Simulation summary

## wurtzite AlN, Co_i, charge state -1, free-carrier scattering neglected, defect concentration 1 × 10²⁰ cm⁻³, directionally averaged
HSE06 (partly with r²SCAN force constants) + T-matrix and Boltzmann transport results
remark: the same calculation in r2SCAN missed its lab check on dopants that give free carriers; the defect's scattering is probably a little low; from a small supercell, whose images affect the defect strongly
phonon thermal conductivity at 200 K: 201 W m⁻¹ K⁻¹
phonon thermal conductivity at 400 K: 108 W m⁻¹ K⁻¹
phonon thermal conductivity at 600 K: 77.9 W m⁻¹ K⁻¹

## zinc-blende GaAs, Ti_Ga, charge -1, spin 1, about Td symmetry, nucleus: Ti with 4 As at 2.54 Å, part of the defect and with the most spin
DFT-HSE06 results
∫(ρ↑ − ρ↓) dV over the atom's Voronoi cell: 1.729 electrons
l = 0 projected spin population in the atom's PAW sphere: 0.015 electrons
PAW-sphere p spin population of the atom: 0.012 electrons
integrated d spin density inside the atomic PAW sphere: 1.436 electrons

## gas-phase protolysis SiH(CH3)3 + CH3C(O)OH → SiH(CH3)2(OC(CH3)(O)) + CH4
transition-state theory with Eckart tunneling on ωB97M-V//ωB97X-D3(BJ) results
remark: this method missed its lab check on rates
log10 of the per-collision reaction probability at 100 °C in the high-pressure limit: -27.0
log10 of the per-collision reaction probability at 200 °C in the high-pressure limit: -22.6
log10 of the per-collision reaction probability at 300 °C in the high-pressure limit: -19.7
log10 of the per-collision reaction probability at 400 °C in the high-pressure limit: -17.7

## the reaction Sc(N(CH3)2)3* + H* → Sc(N(CH3)2)2* + HN(CH3)2* on Sc/Si-terminated ScSi(010) (axes c < a < b)
RPBE//rev-vdW-DF2 results
remark: this method puts whole depositions too far uphill
surface reaction energy ΔE, each adsorbate in its own cell: 0.90 eV

## bixbyite In2O3 in Ia-3, Mn_In, In site with O coordination number 6 and average bond distance 2.18 Å, supercell moment 3 μB for charge +1, 4 μB for charge 0, metastable atomic arrangement for charge 0
DFT-HSE06 results
remark: the host also self-traps holes; such barriers missed their lab check, and real ones can be far lower
classical hole-capture energy barrier from the crossing of the configuration-coordinate curves, initial charge 0: 0.13 eV
Marcus-theory energy barrier to hole capture, initial charge 0: 0.08 eV

## 3C-SiC in F-43m, Sc on Si's site, 3C polytype, charge 0, spin 1/2, about C3v symmetry, nucleus: Si with 4 C at 1.88 Å, 4.53 Å from the atom with the most spin, mean of 3 alike
PBEsol on HSE06 geometries results
∫(ρ↑ − ρ↓) dV over the atom's Voronoi cell: 0.007 electrons

## reaction 2 Al(CH3CH(CH2)CH3)3(g) + Cu(acac)2(g) → CuAl2(s) + 3/2 CH3CHCHC(CH3)O(g) + 6 CH3C(CH2)CH3(g) + 5/2 CO(g) + 4 H2(g), acac: acetylacetonate
ωB97M-V with measured sublimation enthalpies and rev-vdW-DF2's formation energy of the solid results
remark: this method missed its lab check
reaction enthalpy at 298 K: 5.85 eV

## InAlP2:Cd (P-4m2, [Cd] = 6.8×10²⁰ cm⁻³, 6.25% of In sites), periodically doped ordered alloy, neutral impurities, r2SCAN cell parameters from before doping, excluding SOC
LAK on r²SCAN geometries results
remark: not checked against measurements
valence band maximum relative to the Fermi level: 0.183 eV
Fermi level position below the conduction band minimum: 2.468 eV

## β-Si3N4(0001) termination carrying 6.0 NH2 + 6.0 NH per nm², Ni atom (in C5H5Ni; bonded to 2 C, and to 3 N of the surface) of the adsorbed product of the step N-H* + NiCp2 → N-Ni(C5H5)* + CpH, 0.67 nm⁻² coverage
r²SCAN ΔSCF on r²SCAN+rVV10 geometries results
remark: not checked against measurements; the product may have lower forms; functionals disagree widely; less sure for a transition metal in a compound
Ni 2p3/2 BE shift, initial-state part (reference: Ni bonded to 4 C in gas-phase Ni(CO)4): -4.04 eV

## gaseous SiHFBrI, name: bromofluoroiodosilane
binary-encounter-Bethe (BEB) theory on G0W0 levels//ωB97X-D3(BJ) results
remark: not checked against measurements
total electron-impact ionization cross section at 100 eV: 12.5 Å²
total electron-impact ionization cross section at 200 eV: 9.57 Å²
total electron-impact ionization cross section at 500 eV: 5.48 Å²
total electron-impact ionization cross section at 1000 eV: 3.29 Å²

## an O vacancy near the interface of GeO2 on Ge(001), 5.1 Å into the amorphous GeO2 from interface 2, total charge 0, reaction: Ge-Ge + H2O → Ge-OH + H-Ge
r²SCAN+rVV10 results
remark: one path at one site in one model; may include a change elsewhere in the stack; not checked against measurements
energy of the initial state with respect to the neutral site plus free H2O: -0.77 eV
energy of the final state with respect to the neutral site plus free H2O: -1.35 eV

## (100) surface of HfF4, reaction Hf(OiPr)* + F* + iPrOH(g) → Hf(OiPr)2* + HF(g) at a top Hf atom (originally bonded to 6 F), cell area 1.52 nm²
r²SCAN+rVV10 results
remark: not checked against measurements; a state may be metastable
ΔE of ligand uptake: 0.10 eV

## a free-standing (011) film of 8 cation layers cut from polar orthorhombic (Pca21) ZrO2, polar axis c, with 4 H2O taken up on each face and 1 × (H⁺ taken off on the positive face and H⁺ added on the negative face) per 38 Å² cell
r²SCAN+rVV10 results
remark: not checked against measurements
relaxation of the metal-layer spacing d_7,8 compared with the bulk crystal (first layer on the positive side of the polarization): -3.4 %

## In-Zn-O in the amorphous phase (In:Zn at. ratio 2:1), In atom (bonded to 6 O; 3.45 Å from the defect) at an O vacancy holding two H (charge 0; as two H on metals; the missing O was bonded to 1 In and 2 Zn; nearest metals Zn at 2.0 Å, In at 2.1 Å, Zn at 2.3 Å, In at 3.4 Å and In at 3.4 Å)
LAK on r²SCAN geometries results
remark: such values missed their lab check, which had only other elements; a learned potential made the glass
quadrupole coupling constant C_Q of ¹¹⁵In: -195 MHz

## Si-O bond breaking by H2O in the water-solvated Si(OSiH3)(OH)2-OSiH3 cluster model of SiO2, 2 additional explicit water molecules, pure water, associative mechanism
LC-ωPBE-D3(BJ)/SMD//B3LYP-D4 results
remark: this method missed its lab check
Gibbs energy change ΔG for forming the prereaction complex from the separated reactants at 25 °C: 18.3 kJ/mol
Gibbs free energy change at 25 °C from the separated reactants to transition state 1 (Si-O bond-forming step): 63.6 kJ/mol
free energy of intermediate 1 (adduct) at 25 °C with respect to the separated reactants: 60.1 kJ/mol
second-intermediate free energy referenced to the free reactants (adduct, 25 °C): 91.1 kJ/mol
Gibbs energy ΔG of the post-reactive complex relative to the reactants at infinite separation (25 °C): 34.3 kJ/mol

## O vacancy near the interface of a SiO2 layer on the polar faces of GaN, a-SiO2/GaN(0001) Ga-face, interface 1, 2.5 Å into the a-SiO2
DFT-HSE06 results
remark: one site in one model; a metastable level; this method missed its lab check
Fermi level position above the GaN VBM where the stable charge state changes between +1 and 0: 0.82 eV

## amorphous InGaZnO4 with a low mass density of 5.53 g cm⁻³, O atom (neighbours In at 2.04 Å (which has 4 O), In at 2.13 Å (5 O), In at 2.16 Å (6 O)), pristine, quenched model 7, 1 eV broadening, energies calibrated against the measured ZnO peak
r²SCAN with a full core hole results
remark: not checked against measurements; a learned potential made the glass
peak absorption cross section at the oxygen K edge (1st peak out of 6): 0.81 Mb
σ_abs at O K-edge peak 2 of 6: 0.71 Mb
σ_abs at the 3rd of 6 O K-edge peaks: 0.68 Mb
photoabsorption cross-section σ at O K-edge peak 4 of 6: 0.68 Mb
photoabsorption cross-section σ at O K-edge peak 5 of 6: 0.44 Mb
photoabsorption cross-section σ at O K-edge peak 6 of 6: 0.47 Mb

## hydroxylated α-cristobalite SiO2(101) (single silanols, 4.9 OH/nm²), band of the torsion of OH bonded to Si (mixed with the bend of SiH bonded to two N and O; the lower in wavenumber of 2 such; one mode per cell) at the reacting site after the step Hf-O-H* + SiH(NMe2)3 → Hf-O-SiH(NMe2)2* + HNMe2 (earlier: HfCl4 binds at O-H and loses Cl as HCl, then H2O replaces the grafted group's Cl with OH, releasing HCl (three times)), simulation cell of 1.6 nm²
DFT-PBEsol results
remark: such values missed their lab check in r2SCAN+rVV10; the product may have lower forms
harmonic frequency ω: 860 cm⁻¹

## reaction Hf(N(CH3)2)3(NH)* + H* → Hf(N(CH3)2)2(NH)* + HN(CH3)2* on Hf/N-terminated HfN(100)
harmonic transition-state theory on rev-vdW-DF2 results
remark: this method missed its lab check on barriers; a much lower path may exist
log10 of the forward reaction rate per site in s⁻¹ at unit coverages and 200 °C: -9.9
log10 of the forward reaction rate per site in s⁻¹ at unit coverages and 300 °C: -5.9
log10 of the forward reaction rate per site in s⁻¹ at unit coverages and 400 °C: -3.1
log10 of the reverse rate coefficient in s⁻¹ per surface site at 300 °C, for unit coverages of the reacting species: 4.3

## In-Zn-O in the amorphous phase (In:Zn at. ratio 1:2), Zn atom (bonded to 5 O; 3.49 Å from the defect) at interstitial H (charge -1; as H on metal; nearest metals Zn at 1.9 Å, In at 1.9 Å, Zn at 1.9 Å, Zn at 3.2 Å and Zn at 3.2 Å)
HSE06 on r²SCAN geometries results
remark: such values missed their lab check; a learned potential made the glass; usually not the lowest form at this charge; includes a lasting rearrangement of the glass
electric quadrupole interaction constant C_Q(⁶⁷Zn): 24.4 MHz

## ScF3(100) at its fivefold site, reaction Sc(C2H5)2* + F* + Zn(C2H5)2(g) → Sc(C2H5)3* + ZnF(C2H5)(g) at a top Sc atom (originally bonded to 5 F), 1.62 nm² cell
r²SCAN+rVV10 results
remark: not checked against measurements; includes a rearrangement of the surface
ΔE of ligand uptake: 1.85 eV

## rock-salt MgO, Hg_Mg, charge +2, spin 1, about Oh symmetry, nucleus: Hg with 6 O at 2.15 to 2.16 Å, part of the defect and with the most spin
DD-PBE0 on HSE06 geometries results
remark: the isotropic part lacks core polarization
¹⁹⁹Hg isotropic hyperfine parameter a: -1944 MHz
anisotropic ¹⁹⁹Hg hyperfine constant b (A∥ = a + 2b): 0.00 MHz

## hafnon (HfSiO4), H_i–Al_Si complex, charge -1, spin 1/2, about C1 symmetry, nucleus: Si with 4 O at 1.63 to 1.64 Å, 1.95 Å from the atom with the most spin
DFT-HSE06 results
remark: this charge is never the stable one
∫(ρ↑ − ρ↓) dV over the atom's Voronoi cell: 0.003 electrons
l = 0 projected spin population in the atom's PAW sphere: -0.003 electrons
PAW-sphere p spin population of the atom: -0.003 electrons
integrated d spin density inside the atomic PAW sphere: 0.004 electrons

## gaseous CrO2(NMe2), name: (dimethylamido)dioxochromium
ωB97M-V//ωB97X-D3(BJ) results
remark: not checked against measurements; spin-contaminated
adiabatic IE: 8.83 eV

## the reaction Pt(CH2CHCH2)2* → Pt(CH2CHCH2)(CH2CHCH)* + H* on Si-terminated PtSi(011) (axes b < a < c) precovered with 3.8 CH3 per nm², 1.58 nm² cell
RPBE//rev-vdW-DF2 results
remark: the barrier may be too high, as the path starts above the reactants' lowest state; the layer rearranges into a higher form than its reference, and a lower one may exist; the barrier may be too low, as DFT didn't follow the whole path
TS energy vs. gas-phase reactant: 1.12 eV
ΔEa,app (covered − clean), with gas-phase reference states: 2.58 eV

## wurtzite GaN, Si_Ga–Sc_Ga complex, charge +1, atom: Si with 4 N at 1.75 to 1.79 Å, part of the defect
PBEsol ΔSCF on r²SCAN geometries results
remark: such values missed their lab check; the frozen core may make Si's shifts 10 to 20% too large
Si 2p core-level shift with respect to Si_Ga in the +1 charge state: -0.09 eV

## amorphous Ga-Zn oxide (Ga:Zn = 2:1), Ga atom (bonded to 4 O; 3.96 Å from the defect) at interstitial H (charge +1; as a hydroxyl; nearest metals Ga at 2.3 Å, Ga at 2.6 Å, Ga at 2.7 Å, Ga at 3.1 Å and Ga at 3.3 Å)
DFT-r2SCAN results
remark: such values missed their lab check; a learned potential made the glass; includes a lasting rearrangement of the glass
C_Q(⁷¹Ga): -14.3 MHz
ηQ: 0.10

## hydroxylated (110) face of rutile SnO2 with 4.7 terminal OH and 4.7 bridging OH per nm², reaction O-H* + AlMe3 → O-AlMe2* + CH4 (first ligand exchange), surface supercell of 1.29 nm²
transition-state theory on HSE06-D3(BJ)//r²SCAN+rVV10 results
remark: r2SCAN+rVV10 missed its lab check on barriers; other bonds change too; sensitive to the slab's thickness
log10(k/s⁻¹) from the adsorbed state at 100 °C: 11.9

## F-terminated m-ZrO2(-111) (18.0 F nm⁻²), reaction Zr(dmae)* + 3 F* → Zr vacancy + ZrF3(dmae)(g) (dmae = 2-dimethylaminoethoxide) at a top Zr atom (originally bonded to 6 F; already out on the surface, 6.4 Å from its lattice site), reconstructed surface, 1.33 nm² cell
rev-vdW-DF2//r²SCAN+rVV10 results
remark: not checked against measurements; the surface has many rebuilt forms, and lower ones may exist; the surface is metastable, as it has a lower form
desorption energy (E_des) of the etch product: 2.55 eV

## cyclo-CH2CH2CH2CH2CH2/Ti5Si3(0001) (Si/Ti termination)
rev-vdW-DF2 results
remark: this method missed its lab check on binding energies; the program warned about an electronic state
harmonic-oscillator adsorption free energy at 10 Pa, 200 °C: 0.63 eV
harmonic-oscillator adsorption free energy at 10 Pa, 300 °C: 0.89 eV
harmonic-oscillator adsorption free energy at 10 Pa, 400 °C: 1.15 eV

## amorphous In-Ga-Zn-O (In:Ga:Zn = 10:1:1), In atom (bonded to 6 O at 2.11 to 2.52 Å), defect-free, melt-quenched sample 5
HSE06 on r²SCAN geometries results
remark: such values missed their lab check, which had only other elements; a learned potential made the glass
quadrupole coupling constant C_Q of ¹¹⁵In: 204 MHz

## Si_Ta at the (11-21) twin boundary of WC-type TaN, A = 0.66 nm² per solute
RPBE results
remark: not checked against measurements
E_seg at the most stable segregation site, relative to a substitutional site in bulk TaN (negative if bound): -2.57 eV